DFT results

r²SCAN+rVV10+SOC predicts that C2F3N (space group No. 14) (at 1.5 GPa) has a mean atomic volume of 12.4 A^3/atom.